First-principles data

gas-phase dissociative electron attachment e⁻ + ZnMe2(OMe2) → ZnMe(OMe2)⁻ (as loosely held pieces) + CH3 | PBE0-D3(BJ)//ωB97X-D3(BJ) (remark: not checked against measurements) | 0 K thermochemical threshold energy: 2.32 eV
gas-phase electron–ZrHCl collision process yielding the ZrCl⁺ fragment ion, a neutral H atom and 2 free electrons | ωB97M-V//ωB97X-D3(BJ) (remark: not checked against measurements) | 0 K thermochemical threshold energy: 9.65 eV
gas-phase dissociative electron attachment e⁻ + TeMe(SH) → Te(SH)⁻ + CH3 | ωB97M-V//ωB97X-D3(BJ) (remark: not checked against measurements) | 0 K thermochemical threshold energy: 0.17 eV
the gas-phase dissociative ionization e⁻ + RuOF2 → RuOF + F⁺ + 2 e⁻ | r²SCAN-D4//ωB97X-D3(BJ) (remark: not checked against measurements; a ground state's spin is unsure) | 0 K thermochemical threshold energy: 22.07 eV
gas-phase dissociative ionization e⁻ + Mg(NEt2)(OH) → Mg(OH) + NEt2⁺ (rearranged) + 2 e⁻ | B2GP-PLYP-D3(BJ)//ωB97X-D3(BJ) (remark: not checked against measurements) | 0 K thermochemical threshold energy: 8.06 eV
gas-phase dissociative electron attachment e⁻ + Fe(iPr-amd) → Fe + iPr-amd⁻, iPr-amd: N,N'-diisopropylacetamidinato | r²SCAN-D4//ωB97X-D3(BJ) (remark: not checked against measurements; a ground state's spin is unsure) | 0 K thermochemical threshold energy: 1.31 eV
reaction ZrClBr₂(g) + e⁻ → ZrBr₂⁺(g) + Cl⁻(g) + e⁻ | r²SCAN-D4//ωB97X-D3(BJ) (remark: not checked against measurements) | 0 K thermochemical threshold energy: 8.79 eV
gas-phase dissociative electron attachment e⁻ + MoCl3(OiPr) → MoCl2(OiPr)⁻ + Cl | r²SCAN-D4//ωB97X-D3(BJ) (remark: not checked against measurements) | 0 K thermochemical threshold energy: 2.06 eV
gas-phase dissociative electron attachment e⁻ + MoCp2(OH) → MoCp2⁻ + OH | PBE0-D3(BJ)//ωB97X-D3(BJ) (remark: not checked against measurements) | 0 K thermochemical threshold energy: 2.53 eV
the gas-phase dissociative ionization e⁻ + SiCl2(NCO) → SiCl2 + NCO⁺ + 2 e⁻ | CCSD(T)//ωB97X-D3(BJ) (remark: not checked against measurements) | 0 K thermochemical threshold energy: 14.81 eV
the gas-phase dissociative ionization e⁻ + nPrOH → nPr + OH⁺ + 2 e⁻, parent molecule: 1-propanol | B2GP-PLYP-D3(BJ)//ωB97X-D3(BJ) (remark: this method's mean absolute error is over its lab check's limit) | 0 K thermochemical threshold energy: 16.81 eV
gas-phase dissociative ionization e⁻ + SiH2(iPr) → SiH(iPr) + H⁺ + 2 e⁻ | r²SCAN-D4//ωB97X-D3(BJ) (remark: not checked against measurements) | 0 K thermochemical threshold energy: 16.66 eV